Computed values

Ca2ZnAuN in No. 123 by HSE06 -> calculated bandgap 0.0 eV